Simulation summary

HSE06 gives tetragonal CoCrCaC2 [I-4m2, no. 119] (spins up-up-down) a theoretical bandgap of 0.0 eV.
GW (G₀W₀@HSE06) gives orthorhombic CoAsO4 [Pnc2, no. 30] a theoretical bandgap of 3.7 eV.
LDA predicts that tetragonal AlPt2Mg [P4/mmm, no. 123] (+1% uniaxial strain along [001], other dimensions held) has a theoretical bandgap of 0.0 eV.
PBEsol predicts that trigonal Cu2Pt2Co [P-3m1, no. 164] has a theoretical bandgap of 0.0 eV.
HSE06 gives trigonal ZnMg5Se3Te3 [P3m1, no. 156] a theoretical bandgap of 2.5 eV.
PBEsol predicts that orthorhombic Cu2MgSiTe4 [Amm2, no. 38] (on the lattice of MgCu2GeTe4) has a theoretical bandgap of 0.0 eV.
HSE06 predicts that monoclinic BaTeBr6 [C2/m, no. 12] has a theoretical bandgap of 1.7 eV.
N12-SX predicts that triclinic C2ClNO [P-1, no. 2] (at 1 GPa) has a theoretical bandgap of 4.9 eV.
HISS gives monoclinic Al4Cu2Co [C2/m, no. 12] (+3% biaxial strain in the (001) plane, other dimensions held) a theoretical bandgap of 0.0 eV.
DD-RSH-CAM predicts that tetragonal HgCdMg2Te4 [I-4, no. 82] (-1.5% biaxial strain in the (001) plane) has a theoretical bandgap of 2.1 eV.
LAK gives orthorhombic SnHf3 [Cmcm, no. 63] a theoretical bandgap of 0.0 eV.
evGW0@r²SCAN gives monoclinic Al7InAs7P [Cm, no. 8] a theoretical bandgap of 1.9 eV.